With PBEsol, we obtain for InGaAlN<sub>3</sub> in Cm (-1% isotropic strain within the (001) plane) a cell volume per atom of 12 Å³ per atom.